DFT results

[PET-MAD-S 1.6 (machine-learned potential)] SnCu4 (space group I4/m), +1.6% (001) biaxial strain, out-of-plane dimension fixed: E_strained − E_unstrained = 5.034 meV per atom, mean in-plane stress σ_∥ (positive = tensile) = 3.541 GPa
[r²SCAN+SOC] TaMg3N3 (space group Cmcm), under biaxial strain of -2% in the (100) plane: E_strained − E_unstrained = 4.359 meV per atom, mean in-plane stress σ_∥ (positive = tensile) = -2.737 GPa
[BLYP] SrCs2F4 (space group I4/mmm), under biaxial strain of +0.5% in the (001) plane: E_strained − E_unstrained = 0.211 meV per atom, mean in-plane stress σ_∥ (positive = tensile) = 0.276 GPa
[PBEsol+U] rhombohedral barium titanate (space group R3m), under biaxial strain of +0.8% in the (0001) plane (remark: doubtful): E_strained − E_unstrained = 1.573 meV per atom, mean in-plane stress σ_∥ (positive = tensile) = 2.932 GPa
[PBEsol+D3(BJ)] MgZn4S3Se2 (space group R3m), +1.2% uniaxial strain along [1-100]: E_strained − E_unstrained = 1.120 meV per atom, tension-positive uniaxial stress = 0.910 GPa
[DFT (PBEsol)] wurtzite InN (space group P63mc), -2.4% uniaxial strain along [11-20], other dimensions held: E_strained − E_unstrained = 6.598 meV per atom, tension-positive uniaxial stress = -5.373 GPa
[r2SCAN meta-GGA] ordered HgSe0.75S0.25 (space group Amm2), uniaxial [010] strain of -1.5%: E_strained − E_unstrained = 0.743 meV per atom, tension-positive uniaxial stress = -0.520 GPa
[DFT (PBEsol)] α-Zr2N2S, [0001] axis strained by -2.4%, remaining dimensions unchanged: E_strained − E_unstrained = 7.001 meV per atom, tension-positive uniaxial stress = -6.585 GPa